BiSbSeTe2 (R-3m) by rVV10 -> Hill shear modulus 20.23 GPa, VRH Young's modulus 50.94 GPa, elastic modulus C11 74.23 GPa, elastic modulus C12 20.17 GPa, elastic modulus C13 23.83 GPa, elastic modulus C33 42.36 GPa